We ran r2SCAN on HSE06 geometries on a pair made of zirconium replacing hafnium and carbon replacing oxygen (ZrHf–CO) in ferroelectric orthorhombic HfO2 (charge -1, spin 1/2, on the O site with 4 Hf at a mean 2.18 Å, about C1 symmetry, nucleus: O with 3 Hf at 2.14 to 2.22 Å and 1 Zr at 2.27 Å, 2.53 Å from the atom with the most spin) (remark: this charge is never the stable one; the electron may be partly the host's own; in a test radical the isotropic part was over 25% off the all-electron value) and found that its ¹⁷O isotropic hyperfine coupling constant is -28.1 MHz and its ¹⁷O anisotropic HFCC A_aniso (A∥ = A_iso + 2A_aniso) is -9.17 MHz. When a pair made of gallium replacing aluminum and carbon replacing aluminum (GaAl–CAl) in sapphire (Al2O3) (charge +3, spin 1, about C1 symmetry, nucleus: O with 3 Al at 1.88 to 2.02 Å, with the most spin) is calculated with DD-PBE0 on HSE06 geometries, the ¹⁷O isotropic hyperfine coupling constant is -30.1 MHz, the ¹⁷O anisotropic HFCC A_aniso (A∥ = A_iso + 2A_aniso) is -62.3 MHz, the e²qQ/h for ¹⁷O is -13.0 MHz and the spin density integrated over the atom's Voronoi cell is 0.811 electrons. We ran r2SCAN on HSE06 geometries on a pair made of the oxygen self-interstitial and titanium replacing zirconium (O(i)–Ti(Zr)) in monoclinic ZrO2 (P2_1/c) (charge -1, spin 1/2, about C1 symmetry, nucleus: O with 1 O at 2.04 Å and 3 Zr at 2.09 to 2.22 Å, 2.04 Å from the atom with the most spin) (remark: this charge is never the stable one; in a test radical the isotropic part was over 25% off the all-electron value) and found that its ¹⁷O isotropic hyperfine coupling constant is -70.6 MHz and its ¹⁷O anisotropic HFCC A_aniso (A∥ = A_iso + 2A_aniso) is -64.9 MHz.